Computed values

r2SCAN predicts that the (010) surface of NdCo2Ga5 (Immm) (no spin) has a surface energy of 1.32 J/m².

r²SCAN+rVV10 predicts that a (100)-oriented surface of As2SSe2 (C2/m, No. 12) has a surface energy of 0.20 J/m².